ordered Rb0.5Li0.5Se (space group P63/mmc) | PBE+D4 (remark: doubtful: it includes the strain energy of another functional's geometry) | heat of formation: -0.6 eV per atom
HfReS2Se2 (space group P3m1) | r²SCAN (remark: doubtful: it includes the strain energy of another functional's geometry) | heat of formation: -0.8 eV per atom
SnSc2SrO6 (space group R32) | PW91 (remark: doubtful: it includes the strain energy of another functional's geometry) | heat of formation: -2.8 eV per atom
NiCd3Rb2F10 (space group P-1) | PBE+U | heat of formation: -2.5 eV per atom